Computed values

Our DFT code (r²SCAN) gives GaAs, doped with 10^19.5 cm⁻³ Be, grown at 900 °C with anion share 0.4 a log10 of the holes per cm³ of 19.50, a log10 of the compensating charge per cm³ of 12.8 and a supersaturation of -0.568 eV. HSE06 predicts that KZn4P3 (space group R-3m) has a theoretical least direct gap of 1.41 eV. r2SCAN gives Pd4Pb5 (space group R-3m) a density of 11.47 g/cm³, an energy above competing phases of 86 meV/atom, a cohesive energy of 3.57 eV/atom and a states at Fermi level of 0.43 per eV per atom. r2SCAN predicts that WReGa intermetallic (space group P4/nmm) has a density of 16.34 g/cm³, an energy above competing phases of -9 meV/atom, a cohesive energy of 6.19 eV/atom and a states at Fermi level of 0.15 per eV per atom. r2SCAN predicts that NC|Si3|CH3 with 12×10¹² holes per cm² has a Stark shift of the gap of 3 meV, a gate voltage of -5.02 V and a capacitance-equivalent thickness of 1.72 nm. r²SCAN+rVV10 predicts that barium ruthenium zinc phosphide (Ba2Ru3ZnP4) (space group P4_2/mcm) has a volume of 19.9 Å³/atom. r2SCAN gives Ni3OsIr4 intermetallic (space group P-4m2) a volume of 12.9 Å³/atom. r²SCAN with spin-orbit coupling, ΔSCF scaled to measurement predicts that cubic CsSrBr3 (space group Pm-3m) has an energy of Bi³⁺'s A band in absorption of 3.40 eV. VASP (PBEsol with hybrid band edges) gives CuGaO2 grown at 850 °C (anion share 0.6, Cu share 1) with Mg at a doping level of 10^18.5 cm⁻³ an acceptor level of 0.452 eV. r²SCAN+rVV10 gives ZrNF (space group P2_1/m) a formation energy of -2.87 eV/atom. r2SCAN predicts that Eu2YO4Br (space group R-3m) has a formation energy of -3.12 eV/atom. r2SCAN predicts that TiNiPt2 (space group I4/mmm) has a volume of 14.0 Å³/atom.